Simulation summary

Crystal & Symmetry & Case & Method & Remark & Result \\
\hline
cubic ordered Mg₀.₇₅Hg₀.₂₅S & P4̄3m & S-on-Hg antisite defect (SHg) & hybrid DFT (HSE06) & - & transition level above valence band (0/-1) 2.12 eV; transition level below conduction band (0/-1) 0.86 eV; transition level above valence band (-1/-2) 2.29 eV; transition level below conduction band (-1/-2) 0.69 eV \\
(001)-oriented orthorhombic intermetallic La₄PdAu₃ surface & Pmm2 & La-terminated, with Au beneath and, on the other side, La-terminated, with Pd beneath & DFT (r2SCAN) & - & mean surface energy 0.79 J/m²; mean tensile surface stress averaged over directions 1.1 N/m \\
magnesium oxide MgO & - & Vac_Mg-mediated Al_Mg diffusion, 1- charge state & DFT (r2SCAN) & this method missed its lab check & migration barrier (in all three dimensions) 2.20 eV \\
zircon-type HfSiO₄ & - & N-B pair (NO–BSi) & PBE0 & - & binding energy (positive if they attract) (B_Si(-1) + N_O(+4) → B_Si–N_O(+3)) 4.56 eV; binding energy (positive if they attract) (B_Si(-1) + N_O(0) → B_Si–N_O(-1)) 0.34 eV; binding energy (positive if they attract) (B_Si(-1) + N_O(-1) → B_Si–N_O(-2)) -0.60 eV \\